DFT results

* Ta5Nb5C2N3 (space group P3m1), W substituting for Ta (site 1 of 5), 6.67% W: HSE06 N(E) within ~0.4 eV of E$_{F}$ 0.322 states/eV per atom
* Ca$_{11}$Sr (space group P4/mmm, no. 123), calcium-site barium (site 3 of 5), 1 of 22 replaced: r2SCAN N(E) within ~0.4 eV of E$_{F}$ 1.103 states/eV per atom
* Sr$_{5}$Zn$_{2}$ (space group C2/c, no. 15): PBEsol N(E) within ~0.4 eV of E$_{F}$ 1.207 states/eV per atom
* GaSc$_{3}$Zn$_{2}$ (space group P$\bar{3}$m1, no. 164): r2SCAN N(E) within ~0.4 eV of E$_{F}$ 0.633 states/eV per atom
* BaPd$_{6}$Si$_{4}$ (space group P$\bar{6}$m2, no. 187): MS1 N(E) within ~0.4 eV of E$_{F}$ 0.396 states/eV per atom
* L12 Rh$_{3}$Ti, titanium-site scandium, 1 of 8 replaced: HSEsol N(E) within ~0.4 eV of E$_{F}$ 0.595 states/eV per atom
* CuMgS$_{4}$Sn (space group Imma, no. 74), magnesium-site bismuth, 1 of 4 replaced: mBEEF N(E) within ~0.4 eV of E$_{F}$ 0.532 states/eV per atom
* α-NbPd$_{3}$, palladium-site tin (site 1 of 2), 1 of 27 replaced: r2SCAN+SOC N(E) within ~0.4 eV of E$_{F}$ 0.484 states/eV per atom
* MoReS$_{6}$Ti, neutral antisite molybdenum on the sulfur sublattice (next to 1 Re and 2 Ti) in a sheet, supercell size: 27 atoms: r2SCAN N(E) within ~0.4 eV of E$_{F}$ 0.131 states/eV per atom
* ordered Ba$_{2}$SeI$_{0.5}$Br$_{0.5}$ (space group P2/m, no. 10), selenium-site sulfur (site 2 of 2), 1 of 8 replaced: HISS N(E) within ~0.4 eV of E$_{F}$ 0.406 states/eV per atom
* AlCaCuZn (space group R3m, no. 160): AM05 N(E) within ~0.4 eV of E$_{F}$ 0.422 states/eV per atom
* Al$_{4}$Ba$_{2}$CuGa$_{3}$ (space group C222, no. 21): r2SCAN+SOC N(E) within ~0.4 eV of E$_{F}$ 0.337 states/eV per atom
* AgCu$_{2}$ (space group Fd$\bar{3}$m, no. 227): HISS N(E) within ~0.4 eV of E$_{F}$ 0.223 states/eV per atom
* Ru$_{3}$Ta$_{4}$W (space group I4/mmm, no. 139): LDA N(E) within ~0.4 eV of E$_{F}$ 0.888 states/eV per atom
* Sr5Ga9 (space group C2/m), neutral Sr vacancy (18-fold site), 42-atom cell: HSE06 N(E) within ~0.4 eV of E$_{F}$ 0.322 states/eV per atom
* CInY$_{2}$Zr (space group P4/mmm, no. 123), indium-site zinc, 1 of 6 replaced: PBEsol N(E) within ~0.4 eV of E$_{F}$ 0.484 states/eV per atom
* Co$_{2}$HfP$_{2}$ (space group P$\bar{3}$m1, no. 164): PBEsol N(E) within ~0.4 eV of E$_{F}$ 0.699 states/eV per atom
* BGeNb$_{2}$ (space group P6$_{3}$/mmc, no. 194), neutral antisite germanium on the boron sublattice, supercell size: 32 atoms: r2SCAN (remark: doubtful) N(E) within ~0.4 eV of E$_{F}$ 0.441 states/eV per atom
* LaIrSbO6 (space group P312), N substituting for O, 1 in 18: BLYP N(E) within ~0.4 eV of E$_{F}$ 0.424 states/eV per atom, DOS spin polarization near E$_{F}$ -28.27 %, net spin magnetization integrated over the cell 1.992 Bohr magnetons, highest spin moment of any atom 0.538 Bohr magnetons
* Al$_{4}$Cu$_{2}$Rh (space group Cmmm, no. 65): rev-vdW-DF2 N(E) within ~0.4 eV of E$_{F}$ 0.236 states/eV per atom
* Heusler Co$_{2}$GaMn (space group Fm$\bar{3}$m, no. 225), gallium-site silicon, 1 of 8 replaced: PBEsol N(E) within ~0.4 eV of E$_{F}$ 0.628 states/eV per atom, DOS spin polarization near E$_{F}$ 63.10 %, net spin magnetization integrated over the cell 33.38 Bohr magnetons, highest spin moment of any atom 2.810 Bohr magnetons
* YRhAu2 (space group P4/mmm): LDA N(E) within ~0.4 eV of E$_{F}$ 0.191 states/eV per atom
* Au$_{8}$LaPt$_{4}$ (space group I4/mmm, no. 139), platinum-site silver, with 25% silver: HSE06 N(E) within ~0.4 eV of E$_{F}$ 0.254 states/eV per atom
* Al$_{4}$AuCaGe$_{2}$ (space group R$\bar{3}$m, no. 166), aluminum-site indium (next to 1 Au and 3 Ge), 1 of 16 replaced: r2SCAN+SOC N(E) within ~0.4 eV of E$_{F}$ 0.194 states/eV per atom
* Pt$_{2}$SnU (space group P6$_{3}$/mmc, no. 194): rVV10 N(E) within ~0.4 eV of E$_{F}$ 1.314 states/eV per atom, DOS spin polarization near E$_{F}$ 43.84 %, highest spin moment of any atom 1.812 Bohr magnetons
* NaO$_{6}$Ru$_{2}$Sr (space group Pmc2$_{1}$, no. 26), neutral sodium vacancy, supercell size: 40 atoms: r2SCAN (remark: doubtful) N(E) within ~0.4 eV of E$_{F}$ 0.295 states/eV per atom, DOS spin polarization near E$_{F}$ 17.42 %, net spin magnetization integrated over the cell 20.36 Bohr magnetons
* Ag$_{6}$AuIn$_{2}$ (space group C2/m, no. 12), neutral indium vacancy, supercell size: 36 atoms: HSE06 N(E) within ~0.4 eV of E$_{F}$ 0.255 states/eV per atom
* orthorhombic Mn2ZrCSi (space group Cmcm), Ti_Mn center, on 1 of 12 sublattice sites: N12 N(E) within ~0.4 eV of E$_{F}$ 0.731 states/eV per atom, DOS spin polarization near E$_{F}$ -2.95 %, net spin magnetization integrated over the cell 8.786 Bohr magnetons, highest spin moment of any atom 1.058 Bohr magnetons
* PtTe$_{6}$V$_{2}$, neutral tellurium vacancy (next to 1 Pt and 2 V) in a sheet, supercell size: 27 atoms: MS-B86bl N(E) within ~0.4 eV of E$_{F}$ 0.411 states/eV per atom, DOS spin polarization near E$_{F}$ 48.02 %, highest spin moment of any atom 1.850 Bohr magnetons
* GdAuCu4 (space group F-43m), Zn substituting for Cu, 1 in 16: HISS N(E) within ~0.4 eV of E$_{F}$ 0.335 states/eV per atom, DOS spin polarization near E$_{F}$ -10.91 %, net spin magnetization integrated over the cell 28.6 Bohr magnetons, highest spin moment of any atom 7.085 Bohr magnetons
* AlB2-type B$_{2}$Cr, chromium-site rhodium, 1 of 8 replaced: PBEsol (remark: doubtful) N(E) within ~0.4 eV of E$_{F}$ 0.557 states/eV per atom, DOS spin polarization near E$_{F}$ 32.96 %, net spin magnetization integrated over the cell 7.41 Bohr magnetons, highest spin moment of any atom 1.509 Bohr magnetons
* Co$_{2}$GdSi$_{2}$ (space group I4/mmm, no. 139), neutral nitrogen interstitial, supercell size: 40 atoms: r2SCAN N(E) within ~0.4 eV of E$_{F}$ 0.488 states/eV per atom, DOS spin polarization near E$_{F}$ 8.54 %, net spin magnetization integrated over the cell 1.689 Bohr magnetons, highest spin moment of any atom 6.862 Bohr magnetons